First-principles data

orthorhombic Na1 S1 Se1 Ti1 [Pmm2], +3% biaxial strain in (001), no Poisson relaxation | DFT-LDA | ⟨d_NN⟩: 2.463 Å | shortest Na–neighbor distance in the first coordination shell: 2.744 Å | d_max from Na to its first coordination shell: 2.864 Å
Sc2Se2Te [R3m] | optB88-vdW | atomic volume: 26.2 Å^3/atom
trigonal Mo2 S1 Se2 Te1 [P3m1], external pressure of 6 GPa | PBE+D3(BJ) | atomic volume: 18.5 Å^3/atom
tetragonal La2 O6 Pb1 Ti1 [I4/m] | GGA-PBE | formation energy: -2.68 eV per atom
rhombohedral Ba1 S3 Sn1 [R3m] | PET-OMat-S (machine-learned potential) (remark: without LO-TO splitting) | highest optical phonon frequency at Γ: 249 cm-1
S4 Sn1 Zr1, 2D form | HSE06 hybrid DFT | calculated electronic band gap: 1.17 eV
hexagonal Ge2Sb2Te5 [P-3m1], -1% [1-100] uniaxial strain | PBE0@PBE | calculated lowest direct bandgap: 0.992 eV [experiment: unstrained Ge2Sb2Te5 (hexagonal, P-3m1): optical gap = 0.5 eV]
tetragonal Hf1 O4 Zr1 [P-4m2] | HSEsol | calculated electronic band gap: 5.92 eV